Crystal & Space group & Case & Method & Remark & Result \\
\hline
Sc$_4$FeIr & P4/mmm & - & BEEF-vdW & - & 589 nm reflectivity 45.69 %; refractive index n (λ = 589 nm) 2.863; optical constant k at λ = 589 nm 2.482; refractive index n (λ = 193 nm) 0.815; optical constant k at λ = 193 nm 1.948 \\
BaZn$_2$As$_2$ & P$\bar{3}$m1 & +2% biaxial strain parallel to (0001) & PBEsol & - & 589 nm reflectivity 41.54 %; refractive index n (λ = 589 nm) 3.795; optical constant k at λ = 589 nm 1.724; refractive index n (λ = 193 nm) 0.975; optical constant k at λ = 193 nm 2.205 \\
ZrRuSi & P$\bar{6}$2m & +3% [11$\bar{2}$0] uniaxial strain & r2SCAN & doubtful: the k-mesh, or the interpolation on it, may be too coarse & 589 nm reflectivity 53.21 %; refractive index n (λ = 589 nm) 4.169; optical constant k at λ = 589 nm 2.987 \\
YWAs3 & P21/m & - & r2SCAN & - & 589 nm reflectivity 36.67 %; refractive index n (λ = 589 nm) 2.522; optical constant k at λ = 589 nm 1.877; refractive index n (λ = 193 nm) 1.488; optical constant k at λ = 193 nm 1.645 \\
PtNi8 & I4/mmm & - & PBEsol & - & 589 nm reflectivity 70.39 %; refractive index n (λ = 589 nm) 2.281; optical constant k at λ = 589 nm 4.478; refractive index n (λ = 193 nm) 1.262; optical constant k at λ = 193 nm 1.988 \\
TaP & I41md & -1.5% biaxial strain in the (100) plane & PBEsol & - & 589 nm reflectivity 51.25 %; refractive index n (λ = 589 nm) 4.392; refractive index n (λ = 193 nm) 2.567; optical constant k at λ = 193 nm 2.844 \\
AgCu$_2$S$_2$O$_{10}$ & C2/m & -3% strain along [010], no Poisson relaxation & PBEsol & - & 589 nm reflectivity 11.90 %; refractive index n (λ = 589 nm) 1.033; optical constant k at λ = 589 nm 0.747; refractive index n (λ = 193 nm) 2.061; optical constant k at λ = 193 nm 0.214 \\
PtTl$_2$F$_6$ & P$\bar{3}$m1 & - & PBEsol & - & 589 nm reflectivity 13.86 %; refractive index n (λ = 589 nm) 2.186; optical constant k at λ = 589 nm 0.003; refractive index n (λ = 193 nm) 2.680 \\
AgAuS$_2$ & C2/m & +0.75% biaxial strain parallel to (010) & r²SCAN+D3(BJ) & - & 589 nm reflectivity 42.69 %; refractive index n (λ = 589 nm) 2.971; optical constant k at λ = 589 nm 2.228; refractive index n (λ = 193 nm) 1.918; optical constant k at λ = 193 nm 2.059 \\
MgBi$_2$O$_6$ & P4$_2$/mnm & - & PBEsol & - & 589 nm reflectivity 22.03 %; refractive index n (λ = 589 nm) 2.627; optical constant k at λ = 589 nm 0.567; refractive index n (λ = 193 nm) 2.234; optical constant k at λ = 193 nm 0.730 \\
ordered SnS$_{0.2}$Se$_{0.8}$ & C2/m & under an applied pressure of 6 GPa & WC & - & 589 nm reflectivity 67.49 %; refractive index n (λ = 589 nm) 4.516; optical constant k at λ = 589 nm 5.015; refractive index n (λ = 193 nm) 1.086; optical constant k at λ = 193 nm 1.865 \\
Ba$_2$RuCoO$_6$ & Fm$\bar{3}$m & - & MVS & doubtful & 589 nm reflectivity 21.41 %; refractive index n (λ = 589 nm) 2.198; optical constant k at λ = 589 nm 0.980; refractive index n (λ = 193 nm) 1.367; optical constant k at λ = 193 nm 0.506 \\